{"compound": "ordered CaSe0.8Te0.2", "space_group": "#87", "system": "-3% biaxial strain parallel to (001)", "method": "r2SCAN+D3(BJ)-ATM", "calculated VBM–CBM gap [eV]": 2.2}
{"compound": "Al4NP3", "space_group": "#8", "method": "r2SCAN meta-GGA", "ΔEf [eV/atom]": -0.8}
{"compound": "Mg2Si", "space_group": "#225", "method": "r2SCANh", "calculated VBM–CBM gap [eV]": 0.8, "lab value": "band gap 0.78 eV (antifluorite)"}
{"compound": "CaAl2Ge2O8", "space_group": "#147", "method": "r2SCAN meta-GGA", "mass density [g/cc]": 3.431, "mean nearest-neighbor separation [Å]": 1.783, "unit-cell parameter a [Å]": 5.233, "length of lattice vector c [Å]": 7.495, "mean nearest-neighbour (NN) distance of germanium for a coordination number of 4 [Å]": 1.747}